Within GGA-PBEsol, L10 PdAu is found to have a theoretical density of 16.03 g/cc, a mean nearest-neighbour distance of 2.805 Å, an average distance between Pd and its 12 nearest neighbours of 2.812 Å and an average distance between Au and its 12 nearest neighbours of 2.812 Å.